DFT results

formula  theory  remark  result
Fd-3m LaPt2(111) on R-3c Al2O3(0001)  r²SCAN+rVV10  this method failed a lab check: work of separation  work of separation 2.43 J/m²
triclinic Te$_3$SeO$_8$(001) with a fcc Ag(110) overlayer  r²SCAN+rVV10  this method failed a lab check: work of separation  work of separation 0.396 J/m²
hexagonal MoS$_2$(0001) with a tetragonal TiAl(101) overlayer  r²SCAN+rVV10  this method failed a lab check: work of separation  work of separation 1.24 J/m²
cubic LaS(100) with a hexagonal LaCu$_2$(10$\bar{1}$1) overlayer  r²SCAN+rVV10  -  work of separation 1.41 J/m²; shortest distance across 2.35 Å; contact potential 1.13 eV
hexagonal Sr(0001) with a hexagonal C(0001) overlayer  r²SCAN+rVV10  -  work of separation 0.988 J/m²; shortest distance across 2.91 Å; contact potential 1.52 eV
Fm-3m CaF2(111) on P312 SrGeTeO6(0001)  r²SCAN+rVV10  -  work of separation 0.366 J/m²; shortest distance across 2.52 Å; interface dipole 0.581 eV
orthorhombic Ag$_3$Sn(001) with a rhombohedral B$_{13}$C$_2$(01$\bar{1}$2) overlayer  r²SCAN+rVV10  -  work of separation 2.05 J/m²; shortest distance across 2.15 Å; contact potential 0.340 eV
tetragonal CuInS$_2$(101) with a tetragonal InGaP$_2$(100) [zincblende (110)] overlayer, fit 3  r²SCAN+rVV10  -  work of separation 0.840 J/m²; shortest distance across 2.15 Å; interface dipole -0.531 eV